Calculated properties

When the first intermediate in the aqueous cleavage of the Si-Si bond of Si(OH)2-Si on an edge of a ten-atom cage cut from silicon and capped with H, as on a (100) face (a cluster model of silicon) by OH⁻ with N(CH3)4⁺ (3 further explicit waters, etchant at 1 mol/L, its parts already together, associative path; at this point: adduct) is calculated with B3LYP-D4/C-PCM, the Si–Si_LG distance (LG: leaving group) is 2.500 Å. When an interstitial Sb atom in sp²-bonded a-BN (charge +1, mean over cells' lowest sites) is calculated with r²SCAN (remark: the glass is a bond-switching model; the guest binds to a flaw of the glass in some cells), the Sb Bader charge is 1.10 e and the spin moment of the whole cell (N↑ − N↓) is 0.0 μ_B. We ran DD-PBE0 on interstitial H in a non-crystalline In-Ga-Sn mixed oxide (In:Ga:Sn = 1:1:1 by moles of metal) (mean over sites, Fermi level at the conduction band minimum, against ½H2) (remark: a learned potential made the glass; not checked against measurements; some of its traps are shallow in r2SCAN, and may ionise in a larger cell) and found that its E$_{f}$ (q = -1) is -0.13 eV. We ran r2SCAN+rVV10 on the PtSSe/SnS$_{2}$ heterobilayer (PtSSe on top, S-Pt-Se from the bottom) with the top layer slid 1/6 of the long cell diagonal from AbC CaB stacking (sites lettered from the bottom, anions in capitals, strained to a common lattice, AbC AbC is at 1/3) (remark: not checked against measurements) and found that its ΔE relative to AbC AbC stacking is 59.54 meV per unit cell, its spacing of the atomic planes bounding the van der Waals gap is 3.410 Å and its out-of-plane potential difference (top minus bottom, in vacuum) is 643.2 mV.